Calculated properties

Task: estimate the r²SCAN+rVV10 result for CePuCl5 in P21/m.
Answer: formation energy per atom -2.54 eV atom⁻¹

Task: estimate the r²SCAN with HSE06 band edges result for O vacancy in GaAl3O6 in R-3 (site 18f at 0.0 0.31 0.13) (remark: further charges may be stable).
Answer: number of unpaired electrons (q = +2) 0.00, number of unpaired electrons (q = +1) 1 and number of unpaired electrons (q = 0) 0.00

Task: estimate the HSE06 result for the calcium-hafnium pair (CaZr–HfZr) in m-zirconia (remark: shallow levels aren't counted).
Answer: q_min (most negative stable charge) -2 e

Task: estimate the r²SCAN result for a randomly substituted solid solution of (TaₓCr₁₋ₓ)₂AlC (x = 0.75) in P6₃/mmc.
Answer: average volume per atom 13.8 Å3/atom